Simulation summary

Compound  Space group  Case  Method  Remark  Result
Cd1 Pb3 Se1 Te3  Cm, No. 8  at 2 gigapascals  HSE06  -  longest center-to-vertex distance in the Cd coordination polyhedron 3.239 angstrom; (V − V_0)/V_0 -5.435 %
F6 Hg1 Rb2  Fm-3m, No. 225  +1.6% uniaxial deformation along [001], cell otherwise fixed  r2SCAN  doubtful: the average over energy may be far from the value at the Fermi level itself, and can even change the other way  near-Fermi-level density of states (DOS, window half-width ≈ 0.2 eV) 0.973 states/eV per atom
Al1 La1 S3  Pm-3m, No. 221  -  PBEsol  -  ΔH_f -1.46 eV/atom
Co1 Fe1 Zn1  P63/mmc, No. 194  -  TM  -  magnetic moment per atom 1.24 μB per atom
C14H4S12  P-1, No. 2  at 4 gigapascals  HSE06+D3(BJ)  -  computed direct band gap 1.582 eV
ordered Mg0.5Cd0.5Te  P-3m1, No. 164  -  LDA  -  near-Fermi-level density of states (DOS, window half-width ≈ 0.4 eV) 0.198 states/eV per atom
InAl3Se4  P63mc  -  r²SCAN+D3(BJ)  -  absorption edge at α = 10 μm⁻¹ 3.025 eV; reflectance R at λ = 589 nm 23.47 %; real part of the complex refractive index at 589 nm 2.879; imaginary refractive index (589 nm) 0.006; real part of the complex refractive index at 193 nm 1.905; imaginary refractive index (193 nm) 2.475
Ir1 O6 Ta2  P-3m1, No. 164  -  PBEsol  -  ΔH_f -1.87 eV/atom
rhodium  R-3m, No. 166  at 4.5 gigapascals  r2SCAN  -  (V − V_0)/V_0 -1.531 %
Ag1 Fe1 Ga2 Rh4  P4/mmm, No. 123  -  r2SCAN  -  magnetic moment per atom 0.61 μB per atom
C4 Hf1 Si1 V2  P3m1, No. 156  at 16 gigapascals  TM  -  near-Fermi-level density of states (DOS, window half-width ≈ 0.2 eV) 0.601 states/eV per atom
S3 Se7 Sn2 Ti3  P3m1, No. 156  -  r²SCAN+rVV10  -  volume per atom 23.1 Å³/atom
Al3 Ni2 Ta1  P4/mmm, No. 123  -  r2SCAN  -  volume per atom 13.3 Å³/atom
PdAu2  C2/m  -3.6% uniaxial strain along [010]  LDA  -  near-Fermi-level density of states (DOS, window half-width ≈ 0.2 eV) 0.388 states/eV per atom
Fe2NiB2  P4/mbm  -  EV93  -  magnetic moment per atom 0.79 μB per atom
PdAu6Ga  I4/mmm  -  PET-OMat-S (machine-learned potential)  -  bulk modulus K 130 GPa
orthorhombic MnCoGe  -  -  r2SCAN  -  ΔH_f -0.26 eV/atom
niobium iron antimonide  P63mc, No. 186  -  PBEsol  -  theoretical density 9.029 g/cm3; average nearest-neighbor distance ⟨d_NN⟩ 2.510 angstrom; unit cell dimension a 4.186 angstrom; c 6.556 angstrom; mean distance d_avg of the 14 nearest atoms from the Nb site 3.007 angstrom
C12H18As2O5  P1, No. 1  at 1.5 gigapascals  CAM-B3LYP  -  computed direct band gap 4.955 eV
Bi4 O9 Y2  C2/m, No. 12  -  MACE-MPA-0 (machine-learned potential)  -  ΔH_f -2.12 eV/atom
wurtzite CdTe  P63mc  +2.4% shear strain between [11-20] and [1-100]  vdW-DF3-opt2  -  strain-induced change in total energy 0.740 meV per atom; stress in shear 0.279 GPa
cerium gallate  Pm-3m, No. 221  -  PBEsol+D3  -  near-Fermi-level density of states (DOS, window half-width ≈ 0.2 eV) 2.368 states/eV per atom; near-E_F spin polarization 99.98 %; largest single-site spin moment (m_max) 0.939 μB
ordered MnHgSe0.5Te1.5  P3m1, No. 156  -  MACE-MPA-0 (machine-learned potential)  -  frequency of the lowest Γ-point optical mode (negative values denote imaginary frequencies) 23.63 1/cm
Mg1 S5 Sr4  I4/mmm, No. 139  -  AM05  doubtful: it includes the strain energy of another functional's geometry  ΔH_f -2.08 eV/atom
In1 Ir2 Mo1  P4/mmm, No. 123  -  PBEsol+DMFT  -  maximum long-time d-shell magnetic moment in the paramagnetic phase 0.086 μB; maximum equal-time d-shell moment 1.762 μB; quasiparticle mass enhancement 1.054
Hg5 Mg2 Te7  R-3m, No. 166  -  BEEF-vdW  doubtful: the average over energy may be far from the value at the Fermi level itself, and can even change the other way  near-Fermi-level density of states (DOS, window half-width ≈ 0.4 eV) 0.460 states/eV per atom
strontium peroxide  I4/mmm, No. 139  at 3 gigapascals  rSCAN  -  computed E_g 3.39 eV
Cr1 Hf1 N2 W2  P4mm, No. 99  in the TiW2CrN2 lattice  r²SCAN+rVV10  -  computed E_g 0.00 eV
As4 Ga3 In4 Sb3  R3m, No. 160  under biaxial strain of +1% in the (0001) plane  SOGGA11  -  volume per atom 29.3 Å³/atom
Cd1 Cr2 Ge1 O6  R3, No. 146  -  mTASK  -  largest single-site spin moment (m_max) 3.142 μB
Cr1 O8 Rb1 S2  P-3, No. 147  shear strain of +3.6% between the [0001] and [1-100] directions  HSE06  -  largest single-site spin moment (m_max) 2.849 μB; strain-induced change in total energy 1.152 meV per atom; stress in shear 0.700 GPa
Ag1 Al1 F6  R-3, No. 148  -  SevenNet-0 (machine-learned potential)  -  ΔH_f -2.15 eV/atom